* H loss from adsorbed H2O to give OH* and H* on Mo(321) after preadsorption of 2.4 C5H5 per nm², periodic surface cell of 1.67 square nanometres: rev-vdW-DF2 (remark: this method missed its lab check on clean surfaces' barriers; the layer has a lower arrangement that the search missed; the clean surface's cell may differ in width) energy of the transition state less that on the clean surface, both relative to the gas 0.26 eV